Calculated properties

GaInZnO4 (space group No. 160), substitutional B on the In site, ordered model, defect charge +3, 1 unpaired electron, B relaxed off-centre, carriers not scattering phonons, direction-averaged value | HSE06 (partly with r2SCAN force constants) + T-matrix and Boltzmann transport (remark: the same calculation in r2SCAN missed its lab check on dopants that give free carriers; the defect's scattering is probably a little low; leaves out scattering by the defect's spin or reorientation; the real, disordered material conducts heat much less well) | critical defect concentration for a 10% drop in κL at 300 K: 1.4e+19 cm⁻³ | critical defect concentration for a 50% drop in κL at 300 K: 2.2e+20 cm⁻³
rutile SnO2 (space group P42/mnm), Ga on Sn's site, charge +1, no free-carrier scattering, averaged over directions | PBEsol (partly with r2SCAN force constants) + T-matrix and Boltzmann transport (remark: the same calculation in r2SCAN missed its lab check on dopants that give free carriers; the defect's scattering is probably a little low) | critical defect concentration for a 10% drop in κL at 300 K: 1.8e+19 cm⁻³ | critical defect concentration for a 50% drop in κL at 300 K: 2.6e+20 cm⁻³
monoclinic ZrO2, substitutional As on the O site, O_3c site, defect charge +5, As relaxed to an interstitial-like position next to the vacated site, without scattering by free carriers, averaged over x, y and z | PBEsol (partly with r2SCAN force constants) + T-matrix and Boltzmann transport (remark: the same calculation in r2SCAN missed its lab check on dopants that give free carriers; the defect's scattering is probably a little low; the host's anharmonic force constants fit less well than usual) | critical defect concentration for a 10% drop in κL at 300 K: 1.5e+19 cm⁻³ | critical defect concentration for a 50% drop in κL at 300 K: 2.3e+20 cm⁻³
wurtzite BeO (space group P63mc), interstitial B, charge +3, no free-carrier scattering, averaged over directions | HSE06 (partly with r2SCAN force constants) + T-matrix and Boltzmann transport (remark: the same calculation in r2SCAN missed its lab check on dopants that give free carriers; the defect's scattering is probably a little low) | critical defect concentration for a 10% drop in κL at 300 K: 5e+18 cm⁻³ | critical defect concentration for a 50% drop in κL at 300 K: 6.1e+19 cm⁻³
zinc-blende InP (space group F-43m), As on In's site, charge +1, 1 unpaired electron, no free-carrier scattering | HSE06 (partly with r2SCAN force constants) + T-matrix and Boltzmann transport (remark: the same calculation in r2SCAN missed its lab check on dopants that give free carriers; the defect's scattering is probably a little low; leaves out scattering by the defect's spin or reorientation; from a small supercell, whose images affect the defect strongly) | critical defect concentration for a 10% drop in κL at 300 K: 9.7e+17 cm⁻³ | critical defect concentration for a 50% drop in κL at 300 K: 2e+19 cm⁻³
AlN, interstitial Au atom, direction-averaged, defect charge +1, carrier-phonon scattering not included | PBEsol (partly with r2SCAN force constants) + T-matrix and Boltzmann transport (remark: the same calculation in r2SCAN missed its lab check on dopants that give free carriers; the defect's scattering is probably a little low; rough, as an atom is too loosely held to be harmonic) | critical defect concentration for a 10% drop in κL at 300 K: 1.4e+18 cm⁻³ | critical defect concentration for a 50% drop in κL at 300 K: 2.4e+19 cm⁻³
zinc-blende AlAs (space group F-43m), Ge on As's site, charge +1, 2 unpaired electrons, no free-carrier scattering | HSE06 (partly with r2SCAN force constants) + T-matrix and Boltzmann transport (remark: the same calculation in r2SCAN missed its lab check on dopants that give free carriers; the defect's scattering is probably a little low; leaves out scattering by the defect's spin or reorientation; rough, as its electronic state depends on the k-points) | critical defect concentration for a 10% drop in κL at 300 K: 2.5e+18 cm⁻³ | critical defect concentration for a 50% drop in κL at 300 K: 3.4e+19 cm⁻³
alpha-Al2O3 (space group R-3c), Se on O's site, charge +4, Se relaxed off the site, like an interstitial beside a vacancy, no free-carrier scattering, averaged over directions | HSE06 (partly with r2SCAN force constants) + T-matrix and Boltzmann transport (remark: the same calculation in r2SCAN missed its lab check on dopants that give free carriers; the defect's scattering is probably a little low) | critical defect concentration for a 10% drop in κL at 300 K: 1.1e+19 cm⁻³ | critical defect concentration for a 50% drop in κL at 300 K: 1.7e+20 cm⁻³
GaN, substitutional Si on the N site, charge q = 0, spin moment 1 μB, orientationally averaged | r2SCAN + T-matrix and Boltzmann transport (remark: this method missed its lab check; leaves out scattering by the defect's spin or reorientation; the change in the bonds probably reaches beyond the atoms calculated) | critical defect concentration for a 10% drop in κL at 300 K: 2.7e+18 cm⁻³ | critical defect concentration for a 50% drop in κL at 300 K: 3.7e+19 cm⁻³
β-Si3N4 (space group P63/m), S on N's site, 2c (on the threefold axis) N site, charge -1, no free-carrier scattering, averaged over directions | r2SCAN + T-matrix and Boltzmann transport (remark: this method missed its lab check on dopants that give free carriers; the defect's scattering is probably a little low; this method makes the pure crystal's conductivity far too high; a defect's relative effect may be much too large) | critical defect concentration for a 10% drop in κL at 300 K: 6.5e+18 cm⁻³ | critical defect concentration for a 50% drop in κL at 300 K: 1e+20 cm⁻³
zinc-blende BP, interstitial Ta atom, defect charge +1, carrier-phonon scattering not included | HSE06 (partly with r2SCAN force constants) + T-matrix and Boltzmann transport (remark: the same calculation in r2SCAN missed its lab check on dopants that give free carriers; from a small supercell, whose images affect the defect strongly) | critical defect concentration for a 10% drop in κL at 300 K: 5.1e+17 cm⁻³ | critical defect concentration for a 50% drop in κL at 300 K: 8.2e+18 cm⁻³
InAs, substitutional Co on the In site, -1 charge state with 3 unpaired e⁻, excluding scattering by free carriers | r2SCAN + T-matrix and Boltzmann transport (remark: this method missed its lab check on dopants that give free carriers; the defect's scattering is probably a little low; leaves out scattering by the defect's spin or reorientation; the host's gap nearly or wholly closes in this functional) | critical defect concentration for a 10% drop in κL at 300 K: 3.3e+19 cm⁻³ | critical defect concentration for a 50% drop in κL at 300 K: 5.2e+20 cm⁻³
ZnO, interstitial Na atom, direction-averaged, defect charge +1, carrier-phonon scattering not included | r2SCAN + T-matrix and Boltzmann transport (remark: this method missed its lab check on dopants that give free carriers; the defect's scattering is probably a little low) | critical defect concentration for a 10% drop in κL at 300 K: 2.1e+19 cm⁻³ | critical defect concentration for a 50% drop in κL at 300 K: 2.9e+20 cm⁻³
zinc-blende Ge0.5Si0.5, substitutional Sr on the Si site, ordered model, charge state 0, off-center Sr after relaxation, akin to a vacancy–interstitial complex | HSE06 (partly with r2SCAN force constants) + T-matrix and Boltzmann transport (remark: the same calculation in r2SCAN missed its lab check; rough, as its electronic state depends on the k-points; the real, disordered material conducts heat much less well; rough, as an atom is too loosely held to be harmonic) | critical defect concentration for a 10% drop in κL at 300 K: 9e+17 cm⁻³ | critical defect concentration for a 50% drop in κL at 300 K: 1.4e+19 cm⁻³
ZnSe, interstitial Fe atom, +1 charge state with 3 unpaired e⁻, excluding scattering by free carriers | r2SCAN + T-matrix and Boltzmann transport (remark: this method missed its lab check on dopants that give free carriers; the defect's scattering is probably a little low; leaves out scattering by the defect's spin or reorientation) | critical defect concentration for a 10% drop in κL at 300 K: 2.4e+19 cm⁻³ | critical defect concentration for a 50% drop in κL at 300 K: 4e+20 cm⁻³